Computed values

gas-phase oxidative addition of H2S to RhCl(CO) to form RhH(SH)Cl(CO); PBE0-D3(BJ)//ωB97X-D3(BJ) (remark: the same calculation in ωB97M-V missed its lab check on activation energies); activation enthalpy at 298 K relative to the separated reactants on the singlet surface: -80.1 kJ/mol